Simulation summary

| Crystal | System | Theory | Remark | Result |
|---|---|---|---|---|
| reaction ZrBr* + H* → Zr* + HBr* on Al-terminated D023-ZrAl3(110) | - | harmonic transition-state theory on RPBE//rev-vdW-DF2 | a lower minimum lies just before the saddle | log₁₀(k1/s⁻¹), forward step, per site with θ = 1 for each adsorbed reactant, T = 200 °C -13.9; log₁₀(k1/s⁻¹), forward step, per site with θ = 1 for each adsorbed reactant, T = 300 °C -9.0; log₁₀(k1/s⁻¹), forward step, per site with θ = 1 for each adsorbed reactant, T = 400 °C -5.6 |
| monoclinic HfO₂ | Cu–Y defect pair (Cuᵢ–Y_Hf), charge +1, spin 1/2, about C1 symmetry, nucleus: O with 1 Cu at 1.90 Å, 2 Hf at 2.13 to 2.14 Å and 1 Y at 2.30 Å, 1.9 Å from the atom with the most spin | DFT-HSE06 | - | smallest-magnitude principal value of the ¹⁷O hyperfine tensor -14.4 MHz; ¹⁷O A-tensor eigenvalue of intermediate magnitude -14.4 MHz; largest-magnitude principal value of the ¹⁷O hyperfine tensor -63.8 MHz; core-polarisation term of the isotropic ¹⁷O HFCC 13.1 MHz |
| amorphous oxide of In and Ga in the atomic ratio 1:1 | O atom (bonded to 1 In and 2 Ga at 1.87 to 2.06 Å), defect-free, quenched sample 6 | HSE06 on r2SCAN geometries | such values missed their lab check; a learned potential made the glass | nuclear quadrupole coupling constant C_Q of ¹⁷O 4.02 MHz |
| Y at the [12̄10](101̄1) STGB in hcp Ru (tilt axis [12̄10], boundary plane (101̄1)) | substituting for Ru 1.9 Å from the boundary plane, one solute atom per 0.66 nm² | DFT-r2SCAN | this method missed its lab check | dopant or impurity segregation energy, bulk Ru substitutional site as zero (negative if trapped) -0.15 eV |
| sublimation 1/2 Ti2(C7H17N2O)4O2(s) → TiC14H34N4O3(g) (C7H17N2O has SMILES CN(C)CC([O-])CN(C)C) | molecular crystal, space group C2/c, 2 formula units per primitive cell, an ordered model of a disordered crystal | rev-vdW-DF2 | this method missed its lab check on differences between like compounds; this functional's sublimation energies depend on the pseudopotentials | energy of sublimation in the static-lattice approximation 207.6 kJ/mol; sublimation enthalpy at 298 K from the static energy with a −2RT correction 202.6 kJ/mol |
| otherwise H-covered Si(110) | band of the Ge-Cl stretch of Cl bonded to Ge (one mode per cell) at the reacting site after the step SiHCl3(g) → SiHCl2* + Cl* (at two bonded surface atoms (bare Ge and bare Ge)), 1.3 nm² cell | r2SCAN+rVV10 | the product may have lower forms | average length of the stretching bonds 2.203 Å; Cartesian interatomic force constant along the bond 10.6 eV/Å² |
| amorphous In-Ga-Zn oxide (In:Ga:Zn = 2:1:3) | Ga atom (bonded to 4 O; 3.24 Å from the defect) at interstitial H (charge +1; as a hydroxyl; nearest metals Ga at 2.4 Å, Zn at 2.6 Å, Zn at 2.7 Å, In at 2.7 Å and Ga at 3.0 Å) | DFT-r2SCAN | such values missed their lab check; a learned potential made the glass | C_Q(⁷¹Ga) -13.5 MHz; asymmetry ηQ of the quadrupole coupling tensor 0.63 |
| clean RuAl(110) | ordered monolayer of the phosphonic acid C6H7O3P (R-PO(OH)2 → RPO3H* + ½ H2, R = phenyl), 3.19 molecules per nm², 2 per cell | BEEF-vdW on rev-vdW-DF2 geometries | this kind of calculation missed its lab check; r2SCAN+rVV10's magnetism here may be an artefact; such changes were mostly too negative; a ring has leant over, and binds through its carbons | work function shift relative to the uncoated surface -0.12 eV |
| Al₃O₃N with an amorphous structure | one Kr atom | PBE0-D3(BJ) on r2SCAN+rVV10 geometries | not checked against measurements; a learned potential made the glass | binding energy at the deepest site in the host (free gas as zero, negative if bound, median across 5 cells) 2.03 eV |
| OH-terminated amorphous SiO₂ (4.1 OH nm⁻²) | reaction O-H* + Si2Cl6 → O-SiCl3* + SiHCl3 (first ligand exchange; SiCl3 = trichlorosilyl), 1.45 nm² cell | transition-state theory on HSE06-D3(BJ)//r2SCAN+rVV10 | r2SCAN+rVV10 missed its lab check on barriers; a lower path may exist; one patch of a glass that a learned potential made | log10(k/s⁻¹) from the adsorbed state at 300 °C -2.4; log10(k/s⁻¹) from the adsorbed state at 400 °C -0.3 |
| alpha-Al₂O₃ | Y–Y defect pair (Y_Al–Y_Al), charge -1, spin 1/2, about C1 symmetry, nucleus: Al with 6 O at 1.81 to 1.99 Å, 4.73 Å from the atom with the most spin | DFT-HSE06 | the isotropic part lacks core polarization | smallest-magnitude principal value of the ²⁷Al hyperfine tensor 44.6 MHz; aluminum-27 A-tensor principal value ranked second by magnitude 44.7 MHz; ²⁷Al principal hyperfine constant Aii (largest in magnitude) 49.0 MHz |
| gaseous InMe3(SMe2) | name: (dimethyl sulfide)trimethylindium | G0W0@ωB97X-D3(BJ)//ωB97X-D3(BJ) | not checked against measurements | binding energy of occupied level 2 counted down from the HOMO, degenerate levels counted once 9.6 eV; binding energy of occupied level 3 counted down from the HOMO, degenerate levels counted once 11.8 eV; binding energy of occupied level 4 counted down from the HOMO, degenerate levels counted once 13.1 eV; binding energy of occupied level 5 counted down from the HOMO, degenerate levels counted once 13.6 eV; binding energy of occupied level 6 counted down from the HOMO, degenerate levels counted once 15.1 eV; binding energy of occupied level 7 counted down from the HOMO, degenerate levels counted once 15.4 eV |